Calculated properties

compound & space group & case & measured & functional & result \\
\hline
B2 FeCo & - & - & FeCo (phase not stated): band gap = 0 eV (metallic, no gap) & HSE & calculated band gap 0.00 eV \\
Hf3CN2 & C2/m, No. 12 & C2/m ordered phase, 44% dissimilar pairs & - & GGA-PBEsol & density of states within about 0.4 eV of the Fermi level 0.249 states/eV per atom; energy relative to the C2/m order with 50% unlike pairs -0.537 meV/atom \\
BaLa2PdO5 & P4/mbm & - & - & rSCAN & reflectance at 589 nm 17.45 %; refractive index at 589 nm 2.435; extinction coefficient at 589 nm 0.000; refractive index at 193 nm 1.933; extinction coefficient at 193 nm 1.030 \\
HfZrTi6Mn4 & I4/mmm & at 10 GPa & - & CHGNet 0.3.0 (machine-learned potential) & volume 14.6 Å³ per atom \\
Kr & P6_3/mmc, No. 194 & - & - & DFT-LDA & volume 37.8 Å³ per atom \\
Pb2Mg2SSe3 & P4mm, No. 99 & +3% equibiaxial strain in (110) & - & HSE & volume 26.0 Å³ per atom \\
RuPtAl2 & P4/mmm & - & - & r²SCAN & reflectance at 589 nm 48.36 %; refractive index at 589 nm 3.318; extinction coefficient at 589 nm 2.656; refractive index at 193 nm 2.254 \\
PtGe & P63/mmc & - & - & GGA-PBEsol & density of states within about 0.2 eV of the Fermi level 0.426 states/eV per atom; mean Fermi velocity 8.591 10⁵ m/s \\
Zr2VSi2 & P4/mbm & - & - & GGA-PBEsol & volume 16.6 Å³ per atom \\
Mg2SnS4 & P-3m1, No. 164 & - & - & GLLB-SC & hole mass (harmonic mean over directions) 0.783 m_e \\
wolframite-type MnMoO4 & P2/c, No. 13 & -1.5% equibiaxial strain in (001) & - & HSE & net moment 0.83 μB per atom \\
SnGeCSi5 & P222, No. 16 & +3% uniaxial deformation along [001] & - & GGA-PBEsol & calculated band gap 0.00 eV \\
Pt5Pd2Zn & I4/mmm, No. 139 & +2.4% equibiaxial strain in (100) & - & r²SCAN & density of states within about 0.2 eV of the Fermi level 0.948 states/eV per atom; mean in-plane stress, positive in tension 4.141 GPa \\
YAuZn4 & F-43m, No. 216 & - & - & DFT-LDA & density of states within about 0.2 eV of the Fermi level 0.576 states/eV per atom \\
Ba2Ag4CuGe3 & P-4m2, No. 115 & - & - & GGA-PBEsol & density of states within about 0.2 eV of the Fermi level 0.426 states/eV per atom \\
Ba2PtCu & R3m & - & - & r2SCAN+SOC & density of states within about 0.2 eV of the Fermi level 0.844 states/eV per atom; mean Fermi velocity 3.265 10⁵ m/s \\